Simulation summary

| formula | symmetry | case | theory | result |
|---|---|---|---|---|
| half-Heusler ZrPtSn | - | (110) slab, outermost layer ZrPtSn, subsurface ZrPtSn | r²SCAN | outer atoms move out from slab middle (Zr) -0.09 Å; outer atoms move out from slab middle (Pt) -0.17 Å; outer atoms move out from slab middle (Sn) 0.20 Å |
| Zr3Al3C5 | P63/mmc | (10-10) slab, outermost layer 2 C (out of Zr2Al2C3), subsurface Zr2Al2C (out of Zr2Al2C3) and Zr2Al2C4 | r²SCAN | outer atoms move out from slab middle (C) -0.41 Å |
| Y3Rh | Pnma | (001) slab, outermost layer Rh, subsurface Y | r²SCAN | outer atoms move out from slab middle (Rh) -0.48 Å |
| KBi2CuS4 | Cmc21 | (100) slab, outermost layer KBi2CuS4, subsurface KBi2CuS4 | r²SCAN | outer atoms move out from slab middle (K) 0.04 Å; outer atoms move out from slab middle (Cu) -0.62 Å; outer atoms move out from slab middle (Bi) -0.14 Å |
| Cu2GaAl3 | P-4m2 | (100) slab, outermost layer half a plane of CuGaAl, subsurface CuAl2 | r²SCAN | outer atoms move out from slab middle (Cu) -0.07 Å; outer atoms move out from slab middle (Ga) -0.20 Å; outer atoms move out from slab middle (Al) -0.15 Å |
| Sc5IrIn4 | P4/mmm | (105) slab, outermost layer Sc, subsurface Sc3IrIn4 | r²SCAN | outer atoms move out from slab middle (Sc) 0.11 Å |
| TlPrMo2O8 | P4/nnc | (201) surface, ending in O (out of Mo2O2) over O, half a plane of Mo2O2, O, TlPrO2, O, O, Mo2O (out of Mo2O2) and O | r²SCAN | outer atoms move out from slab middle (O) 0.09 Å |
| CsP7 | Pbcm | (110) slab, outermost layer P, subsurface 3 P (out of 7 P), half a plane of P, 2 P, 2 P, half a plane of P, 4 P (out of 7 P) and 2 Cs | r2SCAN+rVV10 | outer atoms move out from slab middle (P) -0.27 Å |
| CuAuSn | I4/mmm | (101) slab, outermost layer half a plane of Cu, subsurface Sn | r²SCAN | outer atoms move out from slab middle (Cu) -0.47 Å |
| Eu2Cu(SO4)2(TeO3)2 | P-1 | (001) slab, outermost layer Eu, subsurface O | r²SCAN | outer atoms move out from slab middle (Eu) -0.54 Å |
| La6SiP2Se3 | C2/m | (001) surface, ending in half a plane of Si over La | r2SCAN+rVV10 | outer atoms move out from slab middle (Si) -0.16 Å |
| Sr2Mn2O5 | Pbam | (100) slab, outermost layer O (out of SrO), subsurface Mn, Sr (out of SrO) and O | r2SCAN+U | outer atoms move out from slab middle (O) 0.19 Å |
| AgInW2O8 | P2/c | (100) slab, outermost layer half a plane of Ag, subsurface O | r²SCAN | outer atoms move out from slab middle (Ag) -0.32 Å |
| Bi2Sn3Te6 | R-3m | (0001) slab, outermost layer Te, subsurface Bi | r2SCAN+rVV10 | outer atoms move out from slab middle (Te) -0.01 Å |
| MgGa2TeO6 | C2/c | (110) surface, ending in O over Ga and O | r²SCAN | outer atoms move out from slab middle (O) -0.16 Å |
| Ca2BiO4 | Fd-3m | (111) surface, ending in half a plane of Ca over Bi | r²SCAN | outer atoms move out from slab middle (Ca) -0.11 Å |